r²SCAN+rVV10 run on hydroxylated α-cristobalite SiO2(101) (single silanols, 4.9 OH/nm²), gain peak (mostly the wag of CH2 bonded to C and Mo) in the infrared difference spectrum (after less before, reacting groups only, field normal to the surface, 20 cm-1 line width) of the step O-MoCl4* + AlEt3 → O-MoEtCl3* + AlEt2Cl (earlier: MoCl5 binds at O-H and loses Cl as HCl), cell area 1.6 nm² (remark: not checked against measurements; the product may have lower forms) finished: infrared intensity gained (per cell, as that of one line of the same height) = 1.3 km/mol
LDA run on anion-substituted WZ Zn0.67Mg0.33O ([S] = 8.33% of anions), zero external stress, random alloy modelled by one Zn32Mg16O44S4 SQS (remark: not checked against measurements) finished: electromechanical coupling kt² = 10.9 %
LDA + Kubo-Greenwood on PBEsol geometries run on AlNi (Pm-3m, No. 221), randomly distributed Hf_Al substitutional defects, Al-site fraction 24%, overall site fraction 11.8/100, no phonons, direction-averaged (remark: not fully relaxed) finished: residual resistivity = 75.9 μΩ cm, residual resistivity per defect concentration = 6.4 μΩ cm per % of sites
r²SCAN run on Si2CN4 (Aea2), S on N's site, on the 8b site with 1 C neighbours at a mean 1.21 Å finished: distance from the S atom to its nearest neighbour, C (charge -1) = 1.81 Å, displacement of the S atom from the lattice site (charge -1) = 0.43 Å